DFT results

r2SCAN+rVV10 run on a free-standing (101) film of 8 cation layers cut from polar orthorhombic (Pca21) HfO2, polar axis c, with 3 HF taken up on each face per 36 Å² cell (remark: not checked against measurements; it may have no barrier to the lower form; only metastable) finished: average M–(μ_2-OH) bond length at the P− surface = 2.15 angstrom, average net Bader charge of 2-fold cation-coordinated OH at the negative polar surface = -0.67 e